Task: estimate the DFT-r2SCAN result for a Co_Ru center (site 4 of 9) in Ir5 Ru9 (P3m1) (3.7% Co).
Answer: density of electronic states g(E) within roughly 0.4 eV on either side of the Fermi level 0.874 states/eV per atom, spin polarization ratio near the Fermi energy -0.84 % and largest on-site spin moment 1.830 Bohr magnetons